Calculated properties

Compound; Space group; Theory; Long-wavelength refractive index; ion-clamped dielectric constant; Index of refraction at 589 nm; Long-wavelength refractive-index anisotropy; Refractive-index anisotropy at 589 nm; V_d
NiHfF₆; R3̄; r2SCAN+U shifted to the HSE06 gap; 1.50; 2.24; 1.51; 0.003; 0.004; 76